With harmonic transition-state theory on RPBE//rev-vdW-DF2, we obtain for the reaction Ta((CH3)3CN)(N(CH3)2)* → Ta(N(CH3)2)* + (CH3)3CN* on Al-terminated Al3Ta(110) a log10 of the forward rate constant in s⁻¹ (200 °C) of -5.0, a log10 of the forward rate constant in s⁻¹ (300 °C) of -1.9, a log10 of the forward rate constant in s⁻¹ (400 °C) of 0.4 and a log10 of the backward rate constant in s⁻¹ (300 °C, per site at unit coverages) of 5.1.
Calculations on MoCl3(a) → MoCl2(a) + Cl(a) on the Si-terminated (112) face of the tetragonal polymorph of MoSi2 with harmonic transition-state theory on r2SCAN+rVV10//rev-vdW-DF2 (remark: the same calculation in rev-vdW-DF2 missed its lab check on barriers) yield a log10 of the forward rate constant in s⁻¹ (200 °C) of 9.8, a log10 of the forward rate constant in s⁻¹ (300 °C) of 10.3, a log10 of the forward rate constant in s⁻¹ (400 °C) of 10.6 and a log10 of the backward rate constant in s⁻¹ (300 °C, per site at unit coverages) of 5.3.
Calculations on the surface reaction W(CO)5_ads → W(CO)4_ads + CO_ads on tetragonal WSi2(112), Si termination with harmonic transition-state theory on optB88-vdW//rev-vdW-DF2 (remark: the same calculation in rev-vdW-DF2 missed its lab check on barriers) yield a log10 of the forward rate constant in s⁻¹ (200 °C) of 6.1, a log10 of the forward rate constant in s⁻¹ (300 °C) of 7.4, a log10 of the forward rate constant in s⁻¹ (400 °C) of 8.3 and a log10 of the backward rate constant in s⁻¹ (300 °C, per site at unit coverages) of 5.3.
With harmonic transition-state theory on RPBE//rev-vdW-DF2, we obtain for the reaction CoCp(CO)* → Co(CO)* + (Cp)* on Si-terminated CoSi2(111) a log10 of the forward rate constant in s⁻¹ (200 °C) of 12.1, a log10 of the forward rate constant in s⁻¹ (300 °C) of 12.3, a log10 of the forward rate constant in s⁻¹ (400 °C) of 12.5 and a log10 of the backward rate constant in s⁻¹ (300 °C, per site at unit coverages) of 8.0.